Compound; Symmetry; Theory; Cell volume per atom [Å³/atom]
Ga2BN2P; Imm2; HSE06 hybrid DFT; 11.6
Ir4CuAl2Ga; Fmm2; DFT (PBEsol); 13.3
Ti5WRu6; Immm, No. 71; r2SCAN meta-GGA; 14.5
TiNi5Cu2; I4/mmm, No. 139; MACE-MPA-0 (machine-learned potential); 11.7
SnSi2Ge3; C2/m, No. 12; SevenNet-0 (machine-learned potential); 24.2
Nb5VCr2; C2; DFT (PBEsol); 15.4
Hf2ZrCN2; Immm, No. 71; r2SCAN meta-GGA; 12.1
FeRuCo6Ni6; Amm2, No. 38; r2SCAN meta-GGA; 11.0
Ge6SiC; R3m, No. 160; DFT (PBEsol); 19.6
BaPt2As; I-42d; r2SCAN meta-GGA; 27.6
RhPdO2; R-3m; PET-OMat-S (machine-learned potential); 12.3
CeIrSb; Pnma, No. 62; r2SCAN meta-GGA; 22.0
RuNi3SiGe; Pm, No. 6; PET-OMat-S (machine-learned potential); 12.2
AgS2; Pa-3, No. 205; PET-OMAD-S (machine-learned potential); 18.9
Ba3PbV2O8; Amm2, No. 38; r2SCAN meta-GGA; 14.8
Ti4Zn2Al3Ga3; Cm; r2SCAN meta-GGA; 15.3